Task: estimate the binary-encounter-Bethe (BEB) theory on Hartree-Fock orbitals with an ωB97M-V threshold result for gaseous AlOBr (name: bromooxoaluminium) (remark: not checked against measurements).
Answer: Maxwell-averaged electron ionisation rate coefficient ⟨σv⟩ at Te = 2 eV 2.4e-16 m³/s, Maxwell-averaged electron ionisation rate coefficient ⟨σv⟩ at Te = 3 eV 1.9e-15 m³/s, Maxwell-averaged electron ionisation rate coefficient ⟨σv⟩ at Te = 5 eV 1.2e-14 m³/s and Maxwell-averaged electron ionisation rate coefficient ⟨σv⟩ at Te = 10 eV 6.2e-14 m³/s

Q: What does binary-encounter-Bethe (BEB) theory on Hartree-Fock orbitals with an ωB97M-V threshold give for gaseous BaMe2 (name: dimethylbarium) (remark: not checked against measurements; too low, as an outer core shell is left out)?
A: The Maxwell-averaged electron ionisation rate coefficient ⟨σv⟩ at Te = 2 eV is 1.9e-15 m³/s, the Maxwell-averaged electron ionisation rate coefficient ⟨σv⟩ at Te = 3 eV is 9.1e-15 m³/s, the Maxwell-averaged electron ionisation rate coefficient ⟨σv⟩ at Te = 5 eV is 3.7e-14 m³/s and the Maxwell-averaged electron ionisation rate coefficient ⟨σv⟩ at Te = 10 eV is 1.3e-13 m³/s.

Task: estimate the binary-encounter-Bethe (BEB) theory on Hartree-Fock orbitals with an ωB97M-V threshold result for gaseous W(C6H6)(CO)3 (name: (benzene)tricarbonyltungsten) (remark: not checked against measurements; Hartree-Fock's electronic state may differ from DFT's).
Answer: Maxwell-averaged electron ionisation rate coefficient ⟨σv⟩ at Te = 2 eV 2e-15 m³/s, Maxwell-averaged electron ionisation rate coefficient ⟨σv⟩ at Te = 3 eV 9.7e-15 m³/s, Maxwell-averaged electron ionisation rate coefficient ⟨σv⟩ at Te = 5 eV 4.4e-14 m³/s and Maxwell-averaged electron ionisation rate coefficient ⟨σv⟩ at Te = 10 eV 1.9e-13 m³/s

Q: What does binary-encounter-Bethe (BEB) theory on Hartree-Fock orbitals with an ωB97M-V threshold give for gaseous Si(NH2)(NMe2)3 (name: aminotris(dimethylamino)silane) (remark: not checked against measurements)?
A: The Maxwell-averaged electron ionisation rate coefficient ⟨σv⟩ at Te = 2 eV is 8.3e-16 m³/s, the Maxwell-averaged electron ionisation rate coefficient ⟨σv⟩ at Te = 3 eV is 5.8e-15 m³/s, the Maxwell-averaged electron ionisation rate coefficient ⟨σv⟩ at Te = 5 eV is 3.6e-14 m³/s and the Maxwell-averaged electron ionisation rate coefficient ⟨σv⟩ at Te = 10 eV is 1.9e-13 m³/s.